First-principles data

formula	symmetry	method	result
SrLa4Y3Te8	R-3m	r2SCAN+rVV10	interband ε2 (0.5 eV) 12; interband ε2 (0.75 eV) 3.5; interband ε2 (1 eV) 2.2; interband ε2 (1.25 eV) 2.2; interband ε2 (1.5 eV) 2.6; interband ε2 (2 eV) 2.8
alpha-CsHF2	I4/mcm	r²SCAN	elastic constant (C11) 29.9 GPa; elastic constant (C12) 20.9 GPa; elastic constant (C13) 15.8 GPa; elastic constant (C33) 43.3 GPa; elastic constant (C44) 6.0 GPa; elastic constant (C66) 12.1 GPa
Sr2SnO2Se2	C2/m	HSE06	computed least direct gap 2.87 eV; computed band gap with spin-orbit coupling 2.72 eV; computed least direct gap with spin-orbit coupling 2.86 eV
KTeOF3	P42/n	r²SCAN	gap slope with pressure -32.8 meV/GPa; computed gap slope with log volume 0.84 eV; computed least direct gap slope with log volume 0.69 eV; hydrostatic bulk modulus 25.4 GPa